Within r2SCAN+rVV10, nickel phosphorus triselenide (C2/m, #12) is found to have a per-atom electron population of the occupied Ni(3d) states of 8.6, a VBM-referenced center of mass of the occupied Ni 3d partial DOS of -2.25 eV, a per-atom electron population of the occupied P(3p) states of 3.1, a per-atom electron population of the occupied Se(4p) states of 4.4 and a VBM-referenced center of mass of the occupied Se 4p partial DOS of -3.07 eV.

Within r2SCAN+rVV10, Bi2ZnMgRb2 (Ibam, #72) is found to have a per-atom electron population of the occupied Rb(4p) states of 6.0, a VBM-referenced center of mass of the occupied Rb 4p partial DOS of -12.37 eV, a per-atom electron population of the occupied Zn(3d) states of 10, a VBM-referenced center of mass of the occupied Zn 3d partial DOS of -7.20 eV, a per-atom electron population of the occupied Bi(6s) states of 1.8 and a VBM-referenced center of mass of the occupied Bi 6s partial DOS of -10.47 eV.

ScInP2O8 (I-4m2, #119) was studied in r2SCAN, where its per-atom electron population of the occupied P(3p) states equals 1.0, its VBM-referenced center of mass of the occupied P 3p partial DOS equals -5.09 eV, its per-atom electron population of the occupied O(2p) states equals 5.0 and its VBM-referenced center of mass of the occupied O 2p partial DOS equals -2.75 eV.

Within r2SCAN, EuCoGe3 (I4mm) is found to have a per-atom electron population of the occupied Eu(5d) states of 2.0, a Eu 5d-band center vs. EF (occupied states) of -3.72 eV, a per-atom electron population of the occupied Eu(4f) states of 6.8, a Eu 4f-band center vs. EF (occupied states) of -0.42 eV, a per-atom electron population of the occupied Co(3d) states of 8.0 and a Co 3d-band center vs. EF (occupied states) of -1.74 eV.

Within r2SCAN+rVV10, PbCa2Rb3Br9 (P-3m1, #164) is found to have a per-atom electron population of the occupied Rb(4p) states of 6.0, a VBM-referenced center of mass of the occupied Rb 4p partial DOS of -9.93 eV, a per-atom electron population of the occupied Pb(6s) states of 2.0, a VBM-referenced center of mass of the occupied Pb 6s partial DOS of -5.83 eV, a per-atom electron population of the occupied Pb(6p) states of 1.4 and a per-atom electron population of the occupied Br(4p) states of 5.7.

Ru2FeHf3 (P4/mmm, #123) was studied in r2SCAN, where its per-atom electron population of the occupied Hf(5d) states equals 2.9, its Hf 5d-band center vs. EF (occupied states) equals -2.73 eV, its per-atom electron population of the occupied Fe(3d) states equals 6.9, its Fe 3d-band center vs. EF (occupied states) equals -1.62 eV, its per-atom electron population of the occupied Ru(4d) states equals 7.4 and its Ru 4d-band center vs. EF (occupied states) equals -2.77 eV.

Within r2SCAN, AuGeAs (C2, #5) is found to have a per-atom electron population of the occupied Au(5d) states of 9.5, a VBM-referenced center of mass of the occupied Au 5d partial DOS of -4.90 eV, a per-atom electron population of the occupied Ge(4s) states of 1.5, a VBM-referenced center of mass of the occupied Ge 4s partial DOS of -8.63 eV, a per-atom electron population of the occupied Ge(4p) states of 2.7 and a VBM-referenced center of mass of the occupied Ge 4p partial DOS of -3.35 eV.

Pt5MnGe (P4/mmm, #123) was studied in r2SCAN, where its per-atom electron population of the occupied Mn(3d) states equals 5.5, its Mn 3d-band center vs. EF (occupied states) equals -2.81 eV, its per-atom electron population of the occupied Pt(5d) states equals 9.0, its Pt 5d-band center vs. EF (occupied states) equals -3.24 eV, its per-atom electron population of the occupied Ge(4s) states equals 1.4 and its Ge 4s-band center vs. EF (occupied states) equals -9.83 eV.

Within r2SCAN, Bi2TlO4Cl (P4/mmm, #123) is found to have a per-atom electron population of the occupied Bi(6p) states of 1.4, a VBM-referenced center of mass of the occupied Bi 6p partial DOS of -3.31 eV, a per-atom electron population of the occupied Cl(3p) states of 5.6, a VBM-referenced center of mass of the occupied Cl 3p partial DOS of -1.99 eV, a per-atom electron population of the occupied O(2p) states of 4.9 and a VBM-referenced center of mass of the occupied O 2p partial DOS of -2.45 eV.

Within r2SCAN+rVV10, GaFrP (Immm, #71) is found to have a per-atom electron population of the occupied Ga(4s) states of 1.1, a Ga 4s-band center vs. EF (occupied states) of -6.96 eV, a per-atom electron population of the occupied Ga(4p) states of 2.0, a per-atom electron population of the occupied P(3p) states of 4.1 and a P 3p-band center vs. EF (occupied states) of -2.19 eV.

Within r2SCAN, CuZr5Sb3 (P6_3/mcm, #193) is found to have a per-atom electron population of the occupied Sb(5p) states of 3.6 and a Sb 5p-band center vs. EF (occupied states) of -3.72 eV.

Within r2SCAN, Mg3In4Sn2 (C2/c) is found to have a per-atom electron population of the occupied Sn(5p) states of 2.9 and a Sn 5p-band center vs. EF (occupied states) of -3.00 eV.